Formula; Space group; System; Functional; Result
Al8Mo11ReN24; Amm2; rich: N; r2SCAN; "E_surf for the lowest-energy termination of the most easily formed face in the N-rich limit 1.59 J/m^2; work function of the most stable termination of the lowest-energy surface in the N-rich limit 4.75 eV"
Zr4GeN2; Cmcm; -; r2SCAN; "E_surf for the lowest-energy termination of the most easily formed face in the N-rich limit 1.51 J/m^2; work function of the most stable termination of the lowest-energy surface in the N-rich limit 3.52 eV"
ZrN; P6_3/mmc; rich: N; r2SCAN; "E_surf for the lowest-energy termination of the most easily formed face in the N-rich limit 1.78 J/m^2; work function of the most stable termination of the lowest-energy surface in the N-rich limit 3.58 eV"
Re5RuN2; P2/m; -; r2SCAN; "E_surf for the lowest-energy termination of the most easily formed face in the N-rich limit 1.14 J/m^2; work function of the most stable termination of the lowest-energy surface in the N-rich limit 6.25 eV"
Re7CN2; P-6m2; rich: N; PBEsol; "E_surf for the lowest-energy termination of the most easily formed face in the N-rich limit 1.34 J/m^2; work function of the most stable termination of the lowest-energy surface in the N-rich limit 6.65 eV"
Al4Mo5ReN12; Amm2; rich: N; r2SCAN; "E_surf for the lowest-energy termination of the most easily formed face in the N-rich limit 1.54 J/m^2; work function of the most stable termination of the lowest-energy surface in the N-rich limit 4.73 eV"
TiTa5Re10N24; P-1; rich: N; r2SCAN; E_surf for the lowest-energy termination of the most easily formed face in the N-rich limit 0.72 J/m^2
PdAu3Re4N8; P6_3/mmc; rich: N; r2SCAN; E_surf for the lowest-energy termination of the most easily formed face in the N-rich limit 1.33 J/m^2
CuMo2N3; P-6m2; rich: N; r2SCAN; "E_surf for the lowest-energy termination of the most easily formed face in the N-rich limit 2.07 J/m^2; work function of the most stable termination of the lowest-energy surface in the N-rich limit 7.25 eV"
Zr4N5Te; P-3m1; rich: N; PBEsol; "E_surf for the lowest-energy termination of the most easily formed face in the N-rich limit 0.30 J/m^2; work function of the most stable termination of the lowest-energy surface in the N-rich limit 5.26 eV"
AlTi7N8; Fm-3m; -; r2SCAN; "E_surf for the lowest-energy termination of the most easily formed face in the N-rich limit 1.32 J/m^2; work function of the most stable termination of the lowest-energy surface in the N-rich limit 3.11 eV"